First-principles data

PBE predicts that NiCo₃Fe₄ [P4/mmm] (P4/mmm chemical order, 33% hetero-pairs) has a DOS near EF (about ±0.4 eV) of 0.935 states/eV per atom, a spin polarization ratio near the Fermi energy of -67.25 %, a highest spin moment of any atom of 2.775 μB and a ΔE vs. Im3̄m order of -2.029 meV atom⁻¹.